Relaxed structures from a DFT study of these cases:
- an O vacancy with added 2 H near the interface of amorphous La2O3 on amorphous SiO2
- an O vacancy near the interface of amorphous La2O3 on amorphous SiO2

They can include metastable forms and reference structures, such as a clean host or a free molecule. Learned potentials proposed many of the starting structures, and made any amorphous part.

A periodic cell (H2La36O123Si35, charge +4), relaxed in HSE06:
196
Lattice="11 0 0 0 11 0 0 0 26.0342" pbc="T T T"
La 1.188 0.728 0.244
O 5.865 8.103 0.273
O 4.779 5.74 0.371
O 0.947 7.92 0.36
O 7.31 10.812 0.513
La 10.38 6.034 0.634
La 8.569 2.84 0.742
O 2.746 3.24 0.709
O 0.093 3.326 0.801
O 9.854 0.377 0.851
O 2.956 10.48 0.997
La 2.733 6.712 1.444
O 6.047 3.176 1.532
O 8.697 4.927 2.098
La 7.144 9.041 2.371
O 5.332 10.523 2.431
O 0.765 5.935 2.538
O 1.208 0.99 2.681
La 6.337 5.211 2.733
O 8.553 2.033 2.878
La 2.462 3.268 3.118
O 9.417 8.787 3.092
La 2.968 10.572 3.233
O 2.661 8.155 3.267
La 9.998 0.164 3.362
O 3.993 5.351 3.389
La 6.207 1.465 3.539
O 3.822 1.726 3.948
O 6.322 7.51 3.953
La 0.227 7.626 4.002
La 9.593 3.928 4.102
O 7.657 10.58 4.479
O 7.011 3.998 4.577
O 1.086 3.478 4.927
La 4.025 7.19 4.922
O 0.742 10.108 5.121
O 9.995 1.725 5.184
O 10.109 5.774 5.555
O 1.73 7.33 5.832
La 7.433 8.815 5.889
O 5.94 1.526 6.026
La 1.01 1.328 6.208
La 5.53 3.873 6.376
La 8.223 1.367 6.54
La 1.404 5.089 6.539
O 3.826 5.482 6.736
O 5.193 8.65 6.665
La 0.973 8.923 7.203
O 9.347 8.344 7.472
O 8.531 3.427 7.703
La 8.972 5.953 7.654
O 7.351 10.467 7.668
La 4.976 10.826 7.69
O 10.326 0.776 7.934
O 1.521 2.966 7.851
O 2.526 10.627 7.903
O 6.508 5.452 7.958
O 5.172 2.608 8.546
O 0.082 5.418 8.463
La 4.615 6.957 8.668
O 2.286 7.78 8.881
La 9.191 10.148 9.146
La 10.439 2.995 9.164
La 3.143 3.177 9.459
La 7.005 3.649 9.512
O 4.822 9.451 9.797
O 8.818 5.091 10.145
O 3.419 5.447 10.105
O 8.586 1.841 10.247
La 2.424 9.777 10.242
La 1.193 6.266 10.344
O 0.048 9.06 10.365
O 1.076 3.671 10.743
O 2.792 1.203 10.973
O 6.014 6.748 10.989
H 3.668 1.067 11.355
O 8.297 10.024 11.381
La 6.201 8.891 11.609
O 2.99 7.779 11.75
O 4.01 3.463 12.015
O 6.611 3.586 12.135
La 8.36 5.54 12.202
O 5.526 1.118 12.34
La 8.402 1.292 12.334
La 4.272 5.966 12.416
H 2.534 8.315 12.436
Si 5.32 2.794 12.618
O 10.698 6.498 12.605
La 10.23 8.998 12.573
O 10.923 1.299 12.729
La 1.673 2.833 12.661
O 1.658 9.694 12.862
O 9.156 3.507 13.14
O 1.913 5.196 13.078
O 8.192 7.776 13.202
O 5.727 7.63 13.724
Si 0.625 5.861 13.794
O 3.68 0.089 13.986
Si 5.081 0.839 13.963
O 9.621 10.696 14.137
O 5.014 2.454 14.222
Si 2.283 10.232 14.232
Si 10.758 0.804 14.293
Si 7.16 7.691 14.474
O 6.367 0.124 14.583
Si 9.644 3.591 14.673
O 10.82 4.732 14.667
O 1.069 7.051 14.813
O 1.223 0.314 14.865
O 10.304 2.164 15.103
O 2.735 8.995 15.173
O 3.595 6.361 15.302
O 7.582 6.365 15.326
O 7.376 8.933 15.488
O 8.346 3.946 15.582
Si 2.401 7.478 15.635
O 5.71 4.777 16.02
Si 6.837 10.356 15.979
Si 7.323 5.043 16.237
Si 4.284 5.4 16.487
O 7.924 0.235 16.762
O 3.185 4.261 16.833
O 5.485 10.227 16.842
O 2.223 7.468 17.233
O 1.039 2.842 17.646
O 7.677 5.079 17.82
O 4.526 6.369 17.755
O 9.982 1.284 18.048
Si 8.382 1.068 18.078
O 7.642 2.507 18.135
Si 2.46 3.483 18.067
Si 3.417 7.412 18.347
Si 5.276 9.864 18.413
O 3.479 2.315 18.51
O 4.048 8.859 18.549
Si 10.836 2.507 18.689
O 9.828 3.778 18.828
Si 8.209 3.88 18.802
O 6.669 9.18 18.92
O 4.92 0.214 19.217
O 2.053 4.48 19.279
O 8 0.321 19.448
Si 3.801 1.265 19.696
O 2.879 6.89 19.748
Si 7.682 9.848 20.003
O 2.467 0.469 20.148
O 0.43 2.111 20.149
O 7.678 4.016 20.325
O 9.099 9.12 20.291
Si 2.547 5.476 20.443
O 4.377 2.135 20.938
Si 1.153 0.923 20.992
O 3.878 4.795 21.045
O 0.428 8.153 21.234
O 0.084 10.736 21.16
Si 10.329 9.327 21.348
O 6.773 9.935 21.335
O 1.506 5.827 21.642
Si 4.414 3.492 21.797
Si 7.473 3.78 21.904
Si 1.394 7.341 22.241
O 5.902 3.798 22.295
O 2.939 7.902 22.299
O 1.716 1.432 22.43
O 8.027 2.344 22.464
O 8.118 5.014 22.724
O 9.654 9.258 22.814
Si 6.352 9.894 22.857
O 3.545 3.27 23.165
O 4.82 9.487 23.224
O 6.469 0.372 23.507
Si 3.897 8.178 23.542
Si 2.521 2.079 23.665
O 7.237 8.809 23.654
Si 7.558 1.557 23.808
O 0.885 7.532 23.768
O 4.853 6.969 24.013
Si 8.808 8.572 23.974
Si 8.297 5.546 24.228
O 9.063 6.995 24.206
O 8.811 0.828 24.568
O 1.365 2.805 24.593
O 3.404 1.205 24.696
O 0.881 10.068 24.777
O 6.894 2.545 24.881
O 3.044 8.539 24.894
O 6.888 5.81 25.029
Si 1.341 8.577 24.975
O 9.169 4.615 25.173
Si 5.624 6.759 25.446
O 9.111 9.254 25.411
La 4.901 3.474 25.622
O 1.471 5.323 25.773
Si 8.765 10.785 25.858
Si 1.389 3.746 25.959
La 4.843 10.429 25.962

A periodic cell (H2La36O123Si35, charge +2), relaxed in HSE06:
196
Lattice="11 0 0 0 11 0 0 0 26.0342" pbc="T T T"
Si 1.367 3.886 0.047
La 4.954 10.478 0.013
O 5.696 8.142 0.263
O 0.981 8.207 0.265
La 1.359 0.855 0.417
O 7.436 10.812 0.586
O 9.989 0.442 0.835
La 8.759 3.01 0.784
O 2.74 3.358 0.816
La 10.354 6.48 0.85
O 0.134 3.249 0.882
O 3.062 10.447 1.048
La 2.827 7.148 1.346
O 6.019 3.383 1.571
O 8.842 4.95 2.218
O 5.416 10.691 2.423
O 0.971 6.204 2.545
O 9.474 8.226 2.52
La 7.272 9.075 2.519
La 6.497 5.434 2.744
O 1.297 0.853 2.924
O 8.549 2.045 2.915
O 4.146 5.833 2.937
La 2.732 4.033 3.221
La 10.099 0.092 3.282
La 6.274 1.713 3.347
O 2.783 8.358 3.369
La 3.209 10.598 3.389
O 6.391 7.563 4.055
O 3.82 2.305 4.229
La 9.599 3.918 4.232
La 0.105 7.542 4.184
O 6.861 4.154 4.513
O 7.984 10.194 4.469
O 0.993 3.849 4.752
O 0.205 9.757 4.883
La 3.997 7.199 4.961
O 10.261 1.691 5.059
La 1.518 1.687 5.476
O 6.359 1.536 5.65
O 3.563 5.025 5.658
O 9.916 5.793 5.694
O 3.018 10.694 5.952
O 1.723 7.405 6.08
La 7.402 8.469 6.096
La 5.311 3.532 6.158
La 8.442 0.939 6.304
La 1.396 5.188 6.725
O 5.262 8.146 6.902
La 1.253 9.539 6.941
O 1.594 2.739 7.592
O 8.701 2.975 7.639
O 7.362 10.331 7.641
La 4.795 10.5 7.697
O 10.476 0.139 7.912
La 8.785 5.53 7.854
O 8.706 7.842 7.962
O 6.194 4.856 8.112
O 5.013 1.947 8.308
O 10.898 5.119 8.623
O 2.765 9.838 8.629
O 2.893 5.373 8.85
La 10.606 2.526 8.958
La 4.885 6.714 9.009
La 3.206 3.042 9.234
La 9.115 9.821 9.162
La 7.017 2.837 9.304
O 5.14 9.031 9.84
O 8.9 1.331 10.166
O 8.403 4.53 10.176
La 1.123 5.968 10.44
O 1.196 3.454 10.63
O 0.38 8.428 10.746
La 2.761 9.413 10.761
O 2.862 1.094 10.907
O 3.184 7.116 11.13
H 3.749 0.891 11.23
O 6.09 6.533 11.193
O 4.147 3.655 11.547
O 8.505 9.774 11.519
O 6.445 2.139 11.661
La 6.324 8.812 11.731
La 7.999 5.281 12.165
La 8.572 1.094 12.308
La 1.984 2.727 12.54
Si 5.329 2.977 12.464
O 4.64 10.388 12.472
O 10.584 6.184 12.639
La 10.228 8.649 12.729
La 4.32 5.991 12.776
H 1.118 10.906 12.791
O 0.215 1.271 12.986
O 1.635 10.079 13.025
O 1.895 5.052 13.122
O 8.958 3.316 13.244
O 5.976 4.247 13.212
O 4.414 1.917 13.42
O 8.17 7.56 13.361
Si 4.538 0.295 13.791
Si 0.55 5.636 13.814
O 5.684 7.63 13.906
O 9.793 10.582 14.171
Si 10.809 0.766 14.508
Si 2.411 10.393 14.506
Si 7.133 7.702 14.613
O 5.929 0.203 14.655
Si 9.521 3.488 14.738
O 10.795 4.522 14.726
O 0.99 6.917 14.778
O 2.659 8.894 15.08
O 1.245 0.306 15.222
O 10.109 2.047 15.246
O 3.519 6.31 15.355
O 7.35 9.125 15.376
Si 2.293 7.407 15.619
O 8.308 4.054 15.672
O 7.47 6.543 15.696
Si 6.661 10.471 15.923
O 5.662 4.769 16.18
Si 7.271 5.1 16.377
O 7.763 0.45 16.592
Si 4.241 5.415 16.582
O 3.127 4.307 16.96
O 5.49 10.15 16.978
O 2.117 7.495 17.215
O 0.986 2.863 17.696
O 4.453 6.469 17.784
Si 8.281 1.14 17.967
O 9.89 1.331 18.026
O 7.627 5.128 17.961
O 7.569 2.574 18.195
Si 2.399 3.488 18.161
Si 3.298 7.469 18.352
Si 5.203 9.847 18.537
O 3.428 2.314 18.557
O 3.894 8.924 18.598
Si 10.765 2.517 18.714
O 9.782 3.799 18.887
Si 8.164 3.915 18.899
O 7.876 0.265 19.236
O 6.502 9.099 19.181
O 4.874 0.228 19.303
O 1.991 4.44 19.409
O 2.737 6.897 19.719
Si 3.787 1.313 19.776
Si 7.645 9.899 20.021
O 0.364 2.118 20.166
O 9.084 9.191 20.234
O 2.459 0.541 20.271
O 7.667 4.057 20.426
Si 2.503 5.511 20.501
O 4.402 2.233 20.957
Si 1.12 0.998 21.071
O 3.884 4.89 21.058
O 0.377 8.197 21.163
O 0.08 10.784 21.183
Si 10.299 9.387 21.312
O 6.952 10.255 21.427
O 1.505 5.916 21.716
Si 4.407 3.585 21.836
Si 7.464 3.84 22.008
Si 1.384 7.475 22.207
O 2.919 8.058 22.185
O 5.884 3.891 22.369
O 1.644 1.571 22.494
O 8.005 2.393 22.527
O 8.145 5.032 22.841
O 9.595 9.356 22.752
Si 6.359 10.114 22.886
O 4.806 9.689 23.01
O 3.5 3.37 23.164
Si 3.916 8.381 23.396
O 6.401 0.546 23.645
Si 2.471 2.211 23.736
O 0.876 7.788 23.705
O 7.207 9.033 23.733
O 4.944 7.216 23.809
Si 7.564 1.672 23.92
Si 8.785 8.706 23.954
O 9.011 7.132 24.107
Si 8.303 5.681 24.31
O 8.825 0.899 24.601
O 1.373 2.984 24.667
O 0.987 10.364 24.718
O 3.391 1.36 24.758
O 3.078 8.722 24.756
Si 1.376 8.85 24.884
O 6.986 2.708 24.985
O 6.861 5.963 25.041
O 9.197 4.887 25.346
Si 5.527 6.869 25.305
O 9.226 9.345 25.366
La 4.863 3.566 25.668
O 1.363 5.463 25.934
Si 8.866 10.851 25.886
O 4.525 5.831 26.025

A periodic cell (H2La36O123Si35, charge +1, net moment 1 μB), relaxed in HSE06:
196
Lattice="11 0 0 0 11 0 0 0 26.0342" pbc="T T T"
Si 1.357 3.874 0.048
O 4.583 5.768 0.024
La 4.873 10.441 0.088
O 5.697 8.112 0.292
O 0.951 8.167 0.332
La 1.32 0.869 0.474
O 7.407 10.802 0.599
O 9.967 0.425 0.846
La 8.709 2.996 0.774
O 2.715 3.34 0.833
O 0.107 3.251 0.862
La 10.319 6.436 0.893
O 2.989 10.461 1.109
La 2.795 7.001 1.371
O 6.08 3.28 1.547
O 8.776 4.947 2.196
O 5.352 10.58 2.443
O 9.465 8.23 2.536
La 7.228 8.987 2.465
O 0.903 6.111 2.571
La 6.44 5.333 2.765
O 8.562 2.04 2.854
O 4.075 5.698 2.929
O 1.287 0.936 2.953
La 10.032 0.048 3.283
La 2.673 3.83 3.295
La 6.308 1.553 3.374
O 2.728 8.277 3.364
La 3.093 10.568 3.463
O 6.32 7.505 4.013
O 4.047 2.27 4.129
La 9.548 3.879 4.222
La 0.138 7.555 4.175
O 7.909 10.236 4.36
O 6.915 4.12 4.548
O 0.935 3.655 4.825
O 0.35 9.816 4.818
La 3.945 7.101 4.932
O 10.085 1.623 5.038
O 3.489 4.907 5.597
O 9.985 5.77 5.624
La 1.226 1.517 5.697
O 6.329 1.466 5.692
O 1.733 7.329 6.048
La 7.254 8.543 6.043
O 2.964 10.722 5.999
La 5.251 3.453 6.097
La 8.409 0.952 6.432
La 1.348 5.111 6.699
O 5.118 8.144 6.896
La 1.256 9.42 6.998
O 8.668 3.093 7.509
O 7.23 10.293 7.605
O 1.418 2.74 7.69
La 8.739 5.586 7.702
O 8.659 7.867 7.731
La 4.736 10.555 7.708
O 10.474 10.975 7.674
O 6.159 4.962 8.077
O 4.916 2.012 8.243
O 10.839 5.199 8.559
O 2.696 9.837 8.682
O 2.839 5.401 8.829
La 4.736 6.769 8.965
La 10.485 2.815 9.122
La 6.939 2.954 9.146
La 9.15 9.724 9.076
La 3.086 2.966 9.31
O 8.779 1.348 9.933
O 5.074 9.246 9.871
O 8.513 4.512 10.08
La 1.047 6.065 10.381
O 10.849 8.349 10.394
O 1.09 3.631 10.67
O 2.659 1.196 10.877
La 2.781 9.809 10.885
O 3.085 7.267 11.086
O 5.997 6.6 11.167
O 8.329 9.796 11.349
O 6.528 2.654 11.497
O 4.061 3.816 11.546
La 6.255 8.864 11.656
La 8.483 1.167 12.105
La 7.906 5.245 12.052
Si 5.326 3.239 12.392
La 1.954 2.556 12.496
La 10.08 8.651 12.503
La 4.09 6.058 12.678
O 10.615 6.237 12.69
O 10.91 1.561 12.853
O 1.323 9.495 12.92
O 4.566 10.286 12.856
O 1.91 5.015 13.124
O 5.855 4.5 13.236
O 4.681 1.994 13.305
O 8.726 3.357 13.262
O 7.985 7.516 13.348
Si 5.416 0.528 13.355
Si 0.557 5.561 13.821
O 9.555 10.693 13.868
O 5.611 7.801 14.168
Si 10.606 0.831 14.275
Si 1.283 9.641 14.51
O 10.765 4.391 14.618
Si 9.434 3.456 14.695
Si 7.207 7.751 14.721
H 4.985 8.321 14.686
O 6.22 0.43 14.764
O 1.023 0.22 14.908
O 1.021 6.637 14.988
H 0.087 8.941 15.043
O 9.94 1.996 15.226
O 2.542 8.791 15.173
O 3.619 6.321 15.418
O 7.457 9.178 15.42
O 8.344 4.106 15.724
Si 2.285 7.275 15.737
O 7.462 6.599 15.802
Si 6.804 10.541 15.986
O 5.731 4.736 16.242
Si 7.318 5.117 16.439
Si 4.312 5.387 16.621
O 7.893 0.356 16.831
O 5.514 10.17 16.886
O 3.178 4.294 16.971
O 2.175 7.364 17.344
O 1.03 2.88 17.751
O 4.544 6.41 17.851
O 7.698 5.163 18.017
Si 8.368 1.154 18.148
O 9.973 1.33 18.188
O 7.656 2.6 18.239
Si 2.439 3.526 18.193
Si 3.403 7.424 18.419
Si 5.257 9.873 18.454
O 3.463 2.367 18.635
O 3.992 8.898 18.556
Si 10.84 2.551 18.806
Si 8.234 3.947 18.944
O 9.851 3.829 18.971
O 6.619 9.189 19.035
O 4.903 0.239 19.235
O 2.022 4.537 19.393
O 7.93 0.384 19.484
Si 3.829 1.3 19.789
O 2.918 6.926 19.844
Si 7.659 9.914 20.053
O 2.505 0.513 20.276
O 0.474 2.172 20.252
O 9.099 9.202 20.259
O 7.698 4.08 20.452
Si 2.557 5.525 20.552
O 4.464 2.162 21.004
Si 1.182 0.98 21.102
O 3.886 4.808 21.108
O 0.378 8.201 21.217
O 0.108 10.79 21.174
Si 10.311 9.404 21.341
O 6.827 10.053 21.416
O 1.536 5.933 21.746
Si 4.447 3.518 21.879
Si 7.501 3.836 22.028
Si 1.383 7.482 22.266
O 2.906 8.091 22.26
O 5.922 3.861 22.383
O 1.715 1.489 22.54
O 8.07 2.394 22.526
O 8.167 5.043 22.842
O 9.59 9.409 22.775
Si 6.337 10.07 22.92
O 3.555 3.296 23.211
O 4.785 9.687 23.151
Si 3.897 8.365 23.486
O 6.429 0.548 23.558
Si 2.506 2.159 23.787
O 0.863 7.772 23.761
O 7.212 9.02 23.771
Si 7.581 1.658 23.897
O 4.923 7.183 23.851
Si 8.795 8.711 23.969
O 9.048 7.139 24.067
Si 8.336 5.696 24.306
O 8.813 0.871 24.609
O 1.392 2.96 24.669
O 3.407 1.318 24.829
O 0.985 10.336 24.774
O 6.98 2.698 24.941
O 3.06 8.67 24.854
O 6.908 5.997 25.04
Si 1.355 8.822 24.964
O 9.224 4.887 25.331
Si 5.546 6.838 25.335
O 9.213 9.329 25.395
La 4.864 3.492 25.722
O 1.365 5.448 25.921
Si 8.84 10.836 25.905

A periodic cell (H2La36O123Si35, charge +1, net moment 1 μB), relaxed in HSE06:
196
Lattice="11 0 0 0 11 0 0 0 26.0342" pbc="T T T"
La 4.964 10.497 0.009
Si 1.416 3.862 0.06
O 5.696 8.145 0.259
O 0.986 8.195 0.276
La 1.358 0.838 0.466
O 7.452 10.763 0.535
O 10 0.411 0.842
La 8.78 2.997 0.79
O 2.78 3.329 0.837
O 0.173 3.221 0.876
La 10.389 6.458 0.866
O 3.082 10.461 1.069
La 2.876 7.164 1.376
O 6.126 3.378 1.522
O 8.897 4.907 2.247
O 5.441 10.728 2.382
O 9.389 8.164 2.462
La 7.21 9.048 2.532
O 1.011 6.257 2.569
La 6.52 5.44 2.728
O 1.261 0.742 2.932
O 8.565 1.993 2.883
O 4.154 5.778 2.925
La 6.301 1.73 3.34
La 2.693 4.02 3.264
O 3.054 8.404 3.331
La 10.072 10.983 3.287
La 3.269 10.648 3.394
O 6.375 7.516 4.082
O 3.764 2.192 4.156
La 10.893 7.397 4.23
La 9.522 3.804 4.285
O 6.823 4.101 4.428
O 7.937 10.157 4.456
O 0.91 3.793 4.742
O 0.07 9.582 4.901
O 10.232 1.568 5.046
La 3.969 7.14 4.968
La 1.477 1.621 5.495
O 6.412 1.558 5.62
O 3.483 4.935 5.594
O 9.822 5.734 5.667
O 1.659 7.301 5.954
La 7.309 8.466 6.145
O 2.896 10.704 6.134
La 5.282 3.506 6.152
La 8.432 0.856 6.335
La 1.339 5.12 6.726
O 5.16 8.192 6.945
La 1.178 9.391 6.943
O 1.573 2.719 7.553
O 8.773 2.913 7.579
O 7.199 10.318 7.639
La 8.686 5.506 7.831
La 4.74 10.489 7.818
O 10.495 0.067 7.905
O 6.34 4.665 7.886
O 8.69 7.853 7.903
O 4.954 1.916 8.254
O 10.826 5.082 8.587
O 2.727 8.957 8.632
La 10.61 2.437 8.941
O 2.784 5.36 8.876
La 4.363 7.126 9.097
La 7 2.813 9.194
La 9.084 9.788 9.222
La 3.151 2.934 9.255
O 4.958 9.426 10.012
O 8.849 1.307 10.085
O 8.288 4.577 10.135
La 1.015 5.807 10.428
O 1.095 3.494 10.593
O 10.932 8.809 10.561
O 2.462 1.024 10.662
La 2.223 9.632 10.762
O 5.843 6.751 11.172
O 2.949 7.263 11.154
O 4.045 3.651 11.496
O 8.211 9.831 11.511
O 6.406 2.28 11.576
La 6.103 8.949 11.817
La 7.861 5.337 12.101
La 8.483 1.192 12.251
La 1.942 2.435 12.386
Si 5.287 3.096 12.381
O 10.595 6.262 12.644
La 4.128 6.061 12.723
La 9.989 8.711 12.67
O 10.913 1.563 12.963
O 1.849 4.948 13.02
O 5.87 4.404 13.113
O 1.245 9.548 13.064
O 8.748 3.419 13.263
O 4.529 2.039 13.448
O 7.982 7.502 13.36
O 4.34 10.414 13.483
Si 0.556 5.58 13.761
O 5.514 7.758 13.984
O 9.546 10.739 14.033
H 4.091 9.664 14.054
Si 4.794 0.748 14.393
Si 10.606 0.886 14.406
O 10.751 4.49 14.649
Si 6.993 7.733 14.628
O 6.401 0.557 14.702
Si 9.434 3.541 14.708
Si 1.24 9.682 14.652
O 1.087 6.707 14.855
O 1.005 0.263 15.059
O 2.563 8.848 15.215
H 0.083 8.972 15.249
O 9.928 2.092 15.291
O 7.371 9.175 15.308
O 3.613 6.284 15.375
O 8.324 4.19 15.703
Si 2.328 7.29 15.69
O 7.299 6.639 15.787
Si 6.914 10.569 15.935
O 5.705 4.668 16.204
Si 7.263 5.159 16.42
Si 4.304 5.358 16.576
O 8.041 0.301 16.808
O 5.584 10.351 16.845
O 3.165 4.27 16.92
O 2.195 7.333 17.3
O 1.031 2.905 17.764
O 4.561 6.375 17.805
O 7.65 5.17 18.003
Si 8.417 1.153 18.129
O 10.014 1.335 18.236
O 7.689 2.596 18.175
Si 2.453 3.537 18.173
Si 3.446 7.428 18.348
O 4.046 8.906 18.388
Si 5.286 9.92 18.38
O 3.475 2.375 18.613
Si 10.849 2.59 18.827
Si 8.22 3.952 18.909
O 9.841 3.859 18.953
O 6.638 9.217 18.963
O 4.886 0.229 19.233
O 2.077 4.58 19.358
O 7.916 0.41 19.46
Si 3.827 1.311 19.774
O 2.996 6.972 19.802
Si 7.675 9.922 20
O 9.13 9.23 20.187
O 2.492 0.543 20.258
O 0.487 2.239 20.279
O 7.689 4.057 20.427
Si 2.622 5.57 20.509
O 4.466 2.178 20.984
Si 1.183 1.018 21.101
O 3.936 4.839 21.084
O 0.427 8.252 21.147
O 0.096 10.838 21.157
Si 10.331 9.429 21.281
O 6.855 10.015 21.375
O 1.585 5.982 21.689
Si 4.465 3.536 21.858
Si 7.519 3.837 22.011
Si 1.425 7.53 22.202
O 2.946 8.142 22.21
O 5.942 3.847 22.383
O 1.737 1.499 22.54
O 8.112 2.411 22.522
O 9.603 9.378 22.709
O 8.178 5.047 22.831
Si 6.389 10.066 22.886
O 4.832 9.711 23.132
O 3.56 3.329 23.184
Si 3.933 8.392 23.445
O 6.501 0.542 23.523
O 0.892 7.808 23.697
O 7.252 9.013 23.748
Si 2.542 2.171 23.776
O 4.951 7.203 23.809
Si 7.635 1.662 23.891
Si 8.837 8.701 23.932
O 9.078 7.128 24.06
Si 8.346 5.696 24.3
O 8.878 0.886 24.594
O 1.436 2.957 24.678
O 1.027 10.365 24.73
O 3.471 1.336 24.796
O 3.087 8.691 24.805
Si 1.388 8.845 24.905
O 7.015 2.674 24.954
O 6.91 6.006 25.024
O 9.221 4.89 25.341
Si 5.554 6.869 25.305
O 9.297 9.337 25.333
La 4.905 3.549 25.69
O 1.404 5.437 25.947
Si 8.894 10.825 25.873
O 4.578 5.814 26.03

A periodic cell (H2La36O123Si35), relaxed in HSE06:
196
Lattice="11 0 0 0 11 0 0 0 26.0342" pbc="T T T"
Si 1.365 3.874 0.058
La 4.877 10.447 0.102
O 5.698 8.119 0.262
O 0.977 8.168 0.317
La 1.318 0.867 0.487
O 7.404 10.802 0.595
La 8.706 3.01 0.784
O 0.107 3.237 0.847
O 9.97 0.394 0.86
O 2.718 3.341 0.852
La 10.32 6.455 0.903
O 2.992 10.47 1.121
La 2.801 6.996 1.397
O 6.105 3.292 1.554
O 8.79 4.952 2.203
O 9.465 8.21 2.531
La 7.231 8.989 2.48
O 5.359 10.582 2.45
O 0.9 6.128 2.581
La 6.461 5.337 2.802
O 8.586 2.051 2.855
O 4.088 5.686 2.934
O 1.284 0.933 2.957
La 10.04 0.054 3.312
La 2.701 3.808 3.341
La 6.332 1.543 3.41
O 2.762 8.281 3.379
La 3.099 10.59 3.488
O 6.329 7.502 4.024
O 4.065 2.223 4.11
La 9.567 3.878 4.24
La 0.129 7.544 4.207
O 7.902 10.243 4.343
O 6.95 4.132 4.577
O 0.337 9.794 4.837
O 0.95 3.645 4.862
La 3.949 7.093 4.958
O 10.081 1.627 5.068
O 3.506 4.879 5.605
O 9.984 5.765 5.643
O 6.365 1.488 5.708
La 1.213 1.521 5.776
O 2.941 10.737 6.019
O 1.738 7.318 6.059
La 7.253 8.556 6.069
La 5.299 3.472 6.165
La 8.434 0.966 6.505
La 1.355 5.109 6.753
O 5.116 8.171 6.882
La 1.263 9.408 7.036
O 8.664 3.074 7.578
O 7.224 10.301 7.626
O 1.379 2.75 7.747
La 8.721 5.566 7.742
La 4.741 10.545 7.746
O 10.454 10.899 7.672
O 8.604 7.845 7.773
O 6.195 4.92 8.079
O 4.92 2.015 8.26
O 10.838 5.231 8.601
O 2.699 9.869 8.714
O 2.853 5.418 8.832
La 4.762 6.803 9.048
La 9.134 9.698 9.131
La 6.935 2.923 9.239
La 10.472 2.881 9.252
La 3.089 2.977 9.353
O 5.094 9.209 9.87
O 8.795 1.356 10.004
O 8.516 4.471 10.127
La 1.108 6.122 10.422
O 10.819 8.355 10.397
O 1.113 3.708 10.726
O 2.607 1.238 10.893
La 2.859 9.866 10.932
O 6.065 6.586 11.111
O 3.155 7.28 11.106
O 8.327 9.826 11.408
O 4.104 3.773 11.531
O 6.445 2.383 11.56
La 6.26 8.86 11.748
La 7.944 5.313 12.095
La 8.452 1.144 12.191
Si 5.32 3.15 12.419
La 1.963 2.614 12.546
La 10.105 8.677 12.545
O 4.718 10.512 12.62
O 10.722 6.274 12.684
La 4.216 6.093 12.757
O 10.928 1.562 12.872
O 1.38 9.54 12.947
O 8.763 3.375 13.243
O 5.946 4.432 13.168
O 1.995 5.04 13.181
O 8.128 7.509 13.338
O 4.577 2.075 13.447
Si 0.627 5.591 13.837
Si 4.82 0.498 13.872
O 5.663 7.673 13.931
O 9.557 10.718 13.913
Si 10.621 0.851 14.3
Si 1.292 9.659 14.539
O 6.329 0.39 14.559
O 10.807 4.408 14.592
Si 7.122 7.708 14.604
Si 9.468 3.485 14.677
H 3.8 0.249 14.898
O 1.012 0.229 14.961
O 1.048 6.654 15.026
H 0.073 8.949 15.008
O 9.966 2.034 15.235
O 2.519 8.824 15.244
O 7.422 9.131 15.345
O 3.642 6.326 15.429
O 8.378 4.13 15.704
O 7.444 6.595 15.742
Si 2.325 7.292 15.758
Si 6.856 10.539 15.859
O 5.749 4.709 16.216
Si 7.329 5.136 16.399
Si 4.346 5.388 16.606
O 7.967 0.363 16.698
O 5.584 10.304 16.841
O 3.212 4.29 16.956
O 2.219 7.336 17.37
O 1.059 2.904 17.741
O 4.599 6.385 17.855
Si 8.406 1.152 18.033
O 7.704 5.165 17.988
O 10.011 1.334 18.136
O 7.689 2.597 18.154
Si 2.465 3.553 18.184
Si 3.475 7.426 18.403
Si 5.298 9.915 18.378
O 4.052 8.911 18.456
O 3.475 2.394 18.655
Si 10.858 2.557 18.774
O 9.863 3.828 18.939
Si 8.244 3.936 18.894
O 6.631 9.205 19.001
O 4.908 0.245 19.212
O 7.952 0.387 19.37
O 2.05 4.591 19.364
Si 3.844 1.304 19.783
O 3.024 6.957 19.854
Si 7.673 9.947 20.001
O 0.486 2.182 20.227
O 9.108 9.232 20.242
O 2.517 0.521 20.271
O 7.715 4.037 20.414
Si 2.604 5.557 20.533
O 4.485 2.146 21.01
Si 1.195 0.999 21.09
O 3.899 4.794 21.105
O 0.378 8.219 21.199
O 0.12 10.811 21.168
Si 10.317 9.428 21.325
O 6.859 10.14 21.373
O 1.569 5.968 21.716
Si 4.468 3.509 21.875
Si 7.526 3.827 21.997
Si 1.395 7.511 22.244
O 2.904 8.146 22.233
O 5.948 3.861 22.357
O 1.726 1.515 22.529
O 8.092 2.393 22.524
O 8.194 5.036 22.811
O 9.606 9.43 22.763
Si 6.353 10.102 22.875
O 4.801 9.714 23.086
O 3.588 3.291 23.216
Si 3.904 8.409 23.454
O 6.446 0.559 23.558
O 0.881 7.786 23.745
O 7.217 9.026 23.706
Si 2.522 2.166 23.788
O 4.91 7.212 23.822
Si 7.593 1.671 23.901
Si 8.795 8.72 23.939
O 9.047 7.147 24.021
Si 8.336 5.705 24.276
O 8.822 0.888 24.626
O 1.416 2.977 24.668
O 3.41 1.314 24.83
O 3.074 8.725 24.822
O 0.971 10.346 24.773
O 6.982 2.714 24.936
O 6.894 6.011 24.981
Si 1.369 8.836 24.952
O 9.209 4.913 25.327
Si 5.537 6.851 25.301
O 9.194 9.327 25.375
La 4.869 3.499 25.749
O 1.365 5.449 25.939
Si 8.839 10.834 25.909
O 4.575 5.781 26.025
